Calculated properties

Rb3TaS2Se2 [Fmm2], neutral rubidium vacancy defect (next to 4 S and 2 Se), pure-element reservoirs, 32-atom supercell | r²SCAN | defect formation energy 3.91 eV
PtSbS [P213], neutral Pt vacancy, 24-atom cell, from the pure elements | PET-OMat-S (machine-learned potential) | defect formation energy 0.79 eV
AgGa2Se4 [P-42m], neutral gallium vacancy defect, pure-element reservoirs, 28-atom supercell | MACE-MPA-0 (machine-learned potential) | defect formation energy 3.27 eV
Mg3In2SnO8 [Cm], neutral magnesium-on-indium antisite (site 1 of 2), pure-element reservoirs, 28-atom supercell | SevenNet-l3i5 (machine-learned potential) | defect formation energy -0.81 eV